First-principles data

cubic BaSiGe [P2$_1$3] by MS0 (remark: doubtful: it includes the strain energy of another functional's geometry) => mixing energy relative to BaSi$_2$ and BaGe$_2$ in the P4332 structure 32.95 meV atom⁻¹